DFT results

According to HSE06-D3(BJ)//r2SCAN+rVV10 with a CCSD(T) cluster correction, the etch step (*O)Si(OH)3 + H2O(g) → *OH + Si(OH)4(g) (H2O breaking the last Si-O back bond, with a neighbouring group of the surface as the proton's relay; once the site has reacted with 2 H2O) on OH-functionalized amorphous SiO2 at 4.1 OH/nm² (Si center with Si-O distances of 1.62, 1.63, 1.63 and 1.63 Å before reaction, 1.63 Å bond cleaved, 1.45 nm² simulation cell) (remark: r2SCAN+rVV10 missed its lab check on barriers; one patch of a glass that a learned potential made; one site of one small amorphous model; the surface is metastable, as it has a lower form) has a barrier height ΔE‡ above the adsorbed pre-reaction complex of 1.90 eV, a transition-state energy minus the sum of the isolated reactant energies of 1.22 eV and an E_a,rev (from adsorbed products) of 1.31 eV. According to rev-vdW-DF2//r2SCAN+rVV10, the reaction RuCpEt(CO)2 → RuC9H10O2* (in which the surface's Si-N bond parts; RuCpEt(CO)2 = dicarbonyl(cyclopentadienyl)(ethyl)ruthenium) on amorphous Si3N4 with 4.3 NH2 and 4.3 NH per nm² (1.16 nm² cell) (remark: r2SCAN+rVV10 missed its lab check on barriers; its edge-sharing tetrahedra may be unusually reactive; one patch of a glass that a learned potential made; the slab has a lower form) has a barrier height measured from the adsorbed state of 1.09 eV and a transition-state level, with the zero of energy at the separated reactants of 0.39 eV. According to HSE06-D3(BJ)//r2SCAN+rVV10, the reaction I* + H* → HI(g) (recombinative desorption) at neighbouring atoms of two dimers in one row (Si-I and Si-H) on Si(001) 2×1 surface without co-adsorbates (in-plane supercell area 2.36 nm²) (remark: r2SCAN+rVV10 missed its lab check on barriers; a bare dimer is flat rather than buckled in some state; no saddle was found; the reference surface relaxed to a lower form) has an E_a of 2.88 eV. According to RPBE//r2SCAN+rVV10, the etch step *HfF4 + HCl(g) → *HfF4-Cl + H (on 1 O) (HCl splitting its H-Cl bond) on amorphous HfO2 surface with an F coverage of 6.7 nm⁻² (1.19 nm² cell, Hf site starting with 1.96, 2.03 and 2.03 Å bonds to O and 2.16, 2.18, 2.25 and 2.43 Å bonds to F) (remark: not checked against measurements; a barrierless path may exist; a higher saddle may lie on the way; one patch of a glass that a learned potential made; one site of one small amorphous model; the saddle covers only a later part of the step; the saddle may be that of another motion; the surface is metastable, as it has a lower form) has an E_a from the initial state of the path of 0.15 eV and a relative energy of the transition state, with the separated reactants as zero of -0.01 eV. According to r2SCAN on r2SCAN+rVV10 geometries, the reaction Al-O + H2 → Al-H + H-O of one molecule with one Al-O bond in amorphous Al2O3 (at the bond with the lowest transition state found) (remark: barely checked against measurements; a learned potential made the glass; probably about 0.2 eV too low, to judge by coupled cluster on molecules; the search is unsure in glasses with a metal) has a barrier height from the molecule's lowest-energy configuration adjacent to the bond of 0.29 eV. At the rev-vdW-DF2//r2SCAN+rVV10 level, the reaction Si-H* + AsH3 → Si-AsH2* + H2 on hydrogen-passivated Si0.5Ge0.5(100)-(2×1) surface with a single H on every dimer atom (in-plane cell area 1.22 nm²) (remark: r2SCAN+rVV10 missed its lab check on barriers; one random arrangement of the alloy) shows a barrier height measured from the adsorbed state of 1.89 eV and a transition-state level, with the zero of energy at the separated reactants of 1.68 eV.